First-principles data

| compound | space group | method | atomic volume [Å³/atom] |
|---|---|---|---|
| S5 Sn1 Y6 | C2/m | r²SCAN | 23 |